Simulation summary

Within LDA, Zr₃CuPd₃Si₂ (zirconium copper palladium silicide) (space group P6̄2m, #189) (remark: doubtful: it includes the strain energy of another functional's geometry) is found to have an alloy formation enthalpy from the P31m parent compounds Zr₃Cu₄Si₂ and Zr₃Pd₄Si₂ of -59.41 meV/atom.